Computed values

r2SCAN+rVV10 with independent particles and HSE06's gap gives Al1 Ga1 Mg3 Te4 (I-4m2) a spread of the absorption onset energy E_onset between polarisations of 0.87 eV, an ion-clamped dielectric constant within the independent-particle approximation (IPA) of 6.70, a maximum theoretical power conversion efficiency (PCE) of a solar absorber layer 500 nm thick of 11.6 % and an absorption coefficient at 589 nm of 2.10 per μm.
r2SCAN with independent particles and HSE06's gap gives Ga8 In4 Li6 S5 Se12 Zn2 (P-3m1) a spread of the absorption onset energy E_onset between polarisations of 1.32 eV, an ion-clamped dielectric constant within the independent-particle approximation (IPA) of 6.62, a maximum theoretical power conversion efficiency (PCE) of a solar absorber layer 500 nm thick of 22.7 % and an absorption coefficient at 589 nm of 1.30 per μm.
r2SCAN with independent particles and HSE06's gap predicts that Al2Te3 (Cmc21) (gap: HSE06, wavelength: 589, thickness: 500) has a spread of the absorption onset energy E_onset between polarisations of 0.64 eV, an absorption coefficient at 589 nm of 0.95 per μm, a maximum theoretical power conversion efficiency (PCE) of a solar absorber layer 500 nm thick of 9.8 % and an ion-clamped dielectric constant within the independent-particle approximation (IPA) of 7.49.
r2SCAN+rVV10 with independent particles and HSE06's gap predicts that In1 O4 Sb1 (Cmmm) has a spread of the absorption onset energy E_onset between polarisations of 0.46 eV, an ion-clamped dielectric constant within the independent-particle approximation (IPA) of 3.81, a maximum theoretical power conversion efficiency (PCE) of a solar absorber layer 500 nm thick of 1.8 % and an absorption coefficient at 589 nm of 0.00 per μm.
When AgInSe2 (I-42d) is measured, the electronic permittivity is 7.2 (chalcopyrite). r2SCAN+rVV10 with independent particles and HSE06's gap gives chalcopyrite AgInSe2 (I-42d) (gap: HSE06, wavelength: 1550, thickness: 500) a spread of the absorption onset energy E_onset between polarisations of 0.17 eV, an absorption coefficient at 1550 nm of 0.00 per μm, a maximum theoretical power conversion efficiency (PCE) of a solar absorber layer 500 nm thick of 28.2 % and an ion-clamped dielectric constant within the independent-particle approximation (IPA) of 7.62.
r2SCAN with independent particles and HSE06's gap predicts that Br1 F3 H1 Si1 Y1 (P2/m) has a spread of the absorption onset energy E_onset between polarisations of 2.79 eV, an ion-clamped dielectric constant within the independent-particle approximation (IPA) of 2.86, a maximum theoretical power conversion efficiency (PCE) of a solar absorber layer 500 nm thick of 2.8 % and an absorption coefficient at 589 nm of 0.00 per μm.
r2SCAN with independent particles and HSE06's gap predicts that Ge2 Te5 Zn3 (Cm) has a spread of the absorption onset energy E_onset between polarisations of 0.40 eV, an ion-clamped dielectric constant within the independent-particle approximation (IPA) of 12.39, a maximum theoretical power conversion efficiency (PCE) of a solar absorber layer 30 nm thick of 21.3 % and an absorption coefficient at 589 nm of 24.24 per μm.
r2SCAN+rVV10 with independent particles and HSE06's gap gives perovskite SrHfS3 (Pnma) (gap: HSE06, wavelength: 248, thickness: 500) a spread of the absorption onset energy E_onset between polarisations of 0.03 eV, an absorption coefficient at 248 nm of 88.15 per μm, a maximum theoretical power conversion efficiency (PCE) of a solar absorber layer 500 nm thick of 14.7 % and an ion-clamped dielectric constant within the independent-particle approximation (IPA) of 7.11.
r2SCAN with independent particles and HSE06's gap gives Au1 Cs1 (Fm-3m) a spread of the absorption onset energy E_onset between polarisations of 0.00 eV, an ion-clamped dielectric constant within the independent-particle approximation (IPA) of 4.36, a maximum theoretical power conversion efficiency (PCE) of a solar absorber layer 500 nm thick of 12.4 % and an absorption coefficient at 589 nm of 0.00 per μm.
r2SCAN with independent particles and HSE06's gap gives Al6 Au5 Hg1 Li1 Mg11 O24 (P-1) a spread of the absorption onset energy E_onset between polarisations of 2.06 eV, an ion-clamped dielectric constant within the independent-particle approximation (IPA) of 4.97 and a maximum theoretical power conversion efficiency (PCE) of a solar absorber layer 500 nm thick of 11.9 %.
r2SCAN with independent particles and HSE06's gap gives In1 K1 Te2 (I4/mcm) a spread of the absorption onset energy E_onset between polarisations of 0.17 eV, an ion-clamped dielectric constant within the independent-particle approximation (IPA) of 6.91, a maximum theoretical power conversion efficiency (PCE) of a solar absorber layer 500 nm thick of 8.1 % and an absorption coefficient at 589 nm of 0.00 per μm.
r2SCAN+rVV10 with independent particles and HSE06's gap gives Ba1 Cu1 Sc1 Se2 Te1 (Cmcm) a spread of the absorption onset energy E_onset between polarisations of 0.75 eV, an ion-clamped dielectric constant within the independent-particle approximation (IPA) of 7.84, a maximum theoretical power conversion efficiency (PCE) of a solar absorber layer 500 nm thick of 17.2 % and an absorption coefficient at 589 nm of 1.98 per μm.
Experiment gives GaSe (phase not stated) an electronic permittivity of 6.55. r2SCAN with independent particles and HSE06's gap gives γ′-GaSe a spread of the absorption onset energy E_onset between polarisations of 1.41 eV, an ion-clamped dielectric constant within the independent-particle approximation (IPA) of 7.29, a maximum theoretical power conversion efficiency (PCE) of a solar absorber layer 500 nm thick of 20.5 % and an absorption coefficient at 589 nm of 1.25 per μm.
r2SCAN+rVV10 with independent particles and HSE06's gap predicts that Hf2 O3 Se1 (P21) (gap: HSE06, wavelength: 589, thickness: 500) has a spread of the absorption onset energy E_onset between polarisations of 0.35 eV, an absorption coefficient at 589 nm of 0.00 per μm, a maximum theoretical power conversion efficiency (PCE) of a solar absorber layer 500 nm thick of 0.1 %, an ion-clamped dielectric constant within the independent-particle approximation (IPA) of 5.67 and a reciprocal dispersive power of 21.2.
r2SCAN with independent particles and HSE06's gap predicts that Ca2AuO3 (C2/m) has a spread of the absorption onset energy E_onset between polarisations of 1.04 eV, an ion-clamped dielectric constant within the independent-particle approximation (IPA) of 6.09, a maximum theoretical power conversion efficiency (PCE) of a solar absorber layer 500 nm thick of 14.5 % and an absorption coefficient at 589 nm of 0.00 per μm.
r2SCAN with independent particles and HSE06's gap predicts that La2 O11 Ti4 (P21) (gap: HSE06, wavelength: 589, thickness: 500) has a spread of the absorption onset energy E_onset between polarisations of 0.04 eV, an absorption coefficient at 589 nm of 0.00 per μm, a maximum theoretical power conversion efficiency (PCE) of a solar absorber layer 500 nm thick of 0.1 %, an ion-clamped dielectric constant within the independent-particle approximation (IPA) of 5.45 and a reciprocal dispersive power of 20.2.
r2SCAN with independent particles and HSE06's gap gives Ga1 In1 Se2 (P63mc) a spread of the absorption onset energy E_onset between polarisations of 1.05 eV, an ion-clamped dielectric constant within the independent-particle approximation (IPA) of 7.59, a maximum theoretical power conversion efficiency (PCE) of a solar absorber layer 500 nm thick of 26.0 % and an absorption coefficient at 589 nm of 1.98 per μm.
In the lab, FeO (Fm-3m) shows an electronic permittivity of 11.13 (298 K, IR reflectivity). r2SCAN+U with independent particles and HSE06's gap gives FeO (Ama2) (gap: HSE06, wavelength: 633, thickness: 200) a spread of the absorption onset energy E_onset between polarisations of 0.13 eV, an absorption coefficient at 633 nm of 0.08 per μm, a maximum theoretical power conversion efficiency (PCE) of a solar absorber layer 200 nm thick of 2.7 % and an ion-clamped dielectric constant within the independent-particle approximation (IPA) of 4.32.
r2SCAN+rVV10 with independent particles and HSE06's gap gives Ga5As5H5IBr4 (Cm) a spread of the absorption onset energy E_onset between polarisations of 2.02 eV, an ion-clamped dielectric constant within the independent-particle approximation (IPA) of 5.72, a maximum theoretical power conversion efficiency (PCE) of a solar absorber layer 500 nm thick of 22.8 % and an absorption coefficient at 589 nm of 3.66 per μm.
r2SCAN+U with independent particles and HSE06's gap gives Be1 Mg1 O8 Ti2 V2 (C2221) (gap: HSE06, wavelength: 589, thickness: 30) a spread of the absorption onset energy E_onset between polarisations of 0.02 eV, an absorption coefficient at 589 nm of 0.00 per μm, a maximum theoretical power conversion efficiency (PCE) of a solar absorber layer 30 nm thick of 11.2 % and an ion-clamped dielectric constant within the independent-particle approximation (IPA) of 6.04.
r2SCAN with independent particles and HSE06's gap predicts that Be1 H6 Si3 (P-1) has a spread of the absorption onset energy E_onset between polarisations of 1.68 eV, an ion-clamped dielectric constant within the independent-particle approximation (IPA) of 3.78, a maximum theoretical power conversion efficiency (PCE) of a solar absorber layer 500 nm thick of 0.8 % and an absorption coefficient at 589 nm of 0.00 per μm.